DFT results

Crystal; Case; Theory; Remark; Result
splitting of SiCl2N(CH3)2* into N(CH3)2* + SiCl2* on the mixed nickel/silicon-terminated NiSi(111) surface; -; r²SCAN+rVV10//rev-vdW-DF2; not checked against measurements; reaction energy relative to isolated adsorbed species, without coadsorbate interactions 0.09 eV
C–F bond cleavage in chemisorbed CF, leaving C and F adatoms on Rh(211); -; optB88-vdW//rev-vdW-DF2; not checked against measurements; reaction energy relative to isolated adsorbed species, without coadsorbate interactions -0.57 eV
clean Si(111)-2×2 with adatoms; "reaction NH3(g) → NH2* + H* (dissociative adsorption; NH2 goes to the Si adatom and H to the Si rest atom) at an adatom and the nearest rest atom (bare Si and bare Si), 1.54 nm² surface cell"; HSE06-D3(BJ)//r²SCAN+rVV10; not checked against measurements; ΔE_rxn (separated reactants → product) -2.15 eV
amorphous Si3N4 with surface densities of 4.3 NH2 and 4.3 NH per nm²; "reaction N-H* + HfCl4 → N-HfCl3* + HCl at a full inhibitor layer of CF3COOH (bound by CF3COOH + NH2* → C2O2F3* + NH3; 3.4 per nm²), 1.16 nm² surface unit cell"; optB88-vdW//r²SCAN+rVV10; "not checked against measurements; its edge-sharing tetrahedra may be unusually reactive; one patch of a glass that a learned potential made; the slab has a lower form"; "final-state energy with products adsorbed, relative to reactants at infinite separation 0.22 eV; reaction energy to the fully separated products, referenced to the separated reactants 0.12 eV"
the reaction CH3NCH* → CH3NC* + H* on Mo(111); -; r²SCAN+rVV10//rev-vdW-DF2; not checked against measurements; reaction energy relative to isolated adsorbed species, without coadsorbate interactions -0.42 eV
amorphous InGaZnO4 with 6.9 OH per nm²; "reaction O-AlMeCl* + H2O → O-AlCl(OH)* + CH4 (co-reactant's ligand exchange; following O-H* + AlMe2Cl → O-AlMeCl* + CH4; the grafted Al is bonded to one O and one OH of the surface), 1.16 nm² cell"; r²SCAN+rVV10; "not checked against measurements; one patch of a glass that a learned potential made; other bonds change too"; "reaction energy with both reactants and products at infinite separation -1.49 eV; product-complex energy relative to the separated reactants (products adsorbed, not yet desorbed) -1.76 eV; energy of desorption of the gaseous product 0.27 eV"
GaN (000-1) face covered with adsorbed hydrogen; reaction H* + H* → H2(g) (recombinative desorption) at two neighbouring top atoms (N-H and N-H), three-quarters of the surface atoms H-terminated, A = 1.05 nm² per cell; r²SCAN+rVV10; not checked against measurements; reaction energy ΔE_r to the isolated products 4.79 eV
AlN(0001) (top-layer Al sites: 75% Al-NH2, 25% Al-NH3); etch step *Al + *NH2 + HI(g) → *Al-I + NH3(g) (HI turning NH2 into NH3), 1.00 nm² supercell; r²SCAN+rVV10; "not checked against measurements; other bonds change too; the polar slab has an unscreened field"; E_rxn (non-interacting products minus non-interacting reactants) 1.67 eV
Cu(100) with 3.9×10¹⁴ cm⁻² Cl adsorbed on the terrace; etch step *CuCl + *Cl → CuCl2(g) (the Cu is an adatom, and takes Cl from the terrace), surface unit cell of 1.01 nm²; r²SCAN+rVV10; not checked against measurements; reaction energy to the adsorbed products, before desorption -0.08 eV
amorphous Al2O3 surface with an OH density of 7.2 nm⁻²; "reaction EtOH → OEt* + H* (by O-H scission; EtOH = ethanol), 1.11 nm² surface unit cell"; ωB97M-V//r²SCAN+rVV10; "not checked against measurements; one patch of a glass that a learned potential made; the product is barely a minimum; the slab has a lower form"; final-state energy with products adsorbed, relative to reactants at infinite separation -0.56 eV
the reaction Ru(C2H5)Cp(CO)2* → Ru(C2H5)(CO)2* + (Cp)* on Ru(0001); -; optB88-vdW//rev-vdW-DF2; this method puts whole depositions too far uphill; reaction energy relative to isolated adsorbed species, without coadsorbate interactions -1.25 eV
bare W(110); "reaction Mo(PhEt)2 → C16H19Mo* + H* (by C-H scission; Mo(PhEt)2 = bis(ethylbenzene)molybdenum) at a full inhibitor layer of trimethoxy(propyl)silane (bound by Si(nPr)(OMe)3 → SiC5H13O2* + CH2O* + ½ H2; 2.0 per nm²), less one molecule per cell,, 1.48 nm² cell"; r²SCAN+rVV10; "not checked against measurements; the reference layer relaxed to a lower form"; final-state energy with products adsorbed, relative to reactants at infinite separation -2.40 eV
non-crystalline RuO2 skin on Ru(0001) carrying 3.8 OH groups per nm² (native oxide of ruthenium, modelled); reaction pyridine → C5H5N* (in which its C bonds to the surface's O), 1.57 nm² surface unit cell; optB88-vdW//r²SCAN+rVV10; "not checked against measurements; its electronic state is in doubt; one patch of a glass that a learned potential made"; final-state energy with products adsorbed, relative to reactants at infinite separation -0.22 eV
methylated a-SiO2 (SiOCH model) with 2.8 Si-CH3 and 1.4 OH per nm²; reaction O-H* + Si3H8 → O-SiH2(SiH3)* + SiH4, 1.45 nm² surface unit cell; r²SCAN+rVV10; "not checked against measurements; one patch of a glass that a learned potential made; the slab may have a lower form"; "final-state energy with products adsorbed, relative to reactants at infinite separation -1.22 eV; reaction energy to the fully separated products, referenced to the separated reactants -1.08 eV; energy required to desorb the gaseous product 0.14 eV"
H-covered Si(001)-2×1, with its top three layers of Ge; reaction H* + H* → H2(g) (recombinative desorption) with one atom from each of two neighbouring top atoms that aren't dimerised (GeH-H and GeH-H), surface cell area 2.36 nm²; HSE06-D3(BJ)//r²SCAN+rVV10; not checked against measurements; "reaction energy ΔE_r to the isolated products -0.02 eV; reaction energy to the adsorbed products, before desorption -0.08 eV; energy of desorption of the gaseous product 0.06 eV"
amorphous HfO2 surface with an OH density of 6.7 nm⁻²; reaction O-H* + Hf(MeCp)2Me(OMe) → O-Hf(MeCp)2Me* + MeOH (Hf(MeCp)2Me(OMe) = methoxo(methyl)bis(methylcyclopentadienyl)hafnium), 1.19 nm² surface unit cell; r²SCAN+rVV10; "not checked against measurements; one patch of a glass that a learned potential made"; "final-state energy with products adsorbed, relative to reactants at infinite separation -0.79 eV; reaction energy to the fully separated products, referenced to the separated reactants -0.11 eV; ΔE_rxn (separated reactants → separated products, surface annealed) -0.74 eV; energy required to desorb the gaseous product 0.68 eV"